## LiCa2ReN4 (space group P2_1/m, #11)
DFT-r2SCAN results
average volume per atom: 13.3 Å3/atom

## Sr3CeTh2As6 (space group C2/m, #12)
r2SCAN+rVV10 results
energy above the hull (EAH): 1 meV atom⁻¹
E_coh: 5.02 eV per atom
ρ: 6.28 g/cm3
formation energy per atom including spin-orbit coupling: -1.583 eV per atom